Simulation summary

| crystal | symmetry | functional | shear modulus [GPa] | Young's modulus [GPa] |
|---|---|---|---|---|
| SrBi4O8 | P-1 | r2SCAN | 22 | 55 |
| Cr5(PO4)4 | P-1 | r2SCAN+U+rVV10 | 48 | 122 |
| Y3AsO6 | R-3 | r2SCAN | 59 | 156 |
| PbAc4Se3 | I4/mmm | r2SCAN+rVV10 | 32 | 82 |
| monoclinic Sr2SiO4 | - | r2SCAN | 50 | 126 |
| Co6Ge2Si | Amm2 | r2SCAN | 83 | 218 |
| GaTeI | Pnma | r2SCAN+rVV10 | 11 | 28 |
| 1T-Li2MnO2 | - | r2SCAN | 59 | 151 |
| CsTl2BS3 | P21/m | r2SCAN+rVV10 | 8 | 22 |
| BaCuInS3 | Cmcm | r2SCAN | 26 | 68 |
| Pd4Cu3Sb | Pmma | r2SCAN+rVV10 | 46 | 126 |
| SrCa2As2 | P-3m1 | r2SCAN | 23 | 58 |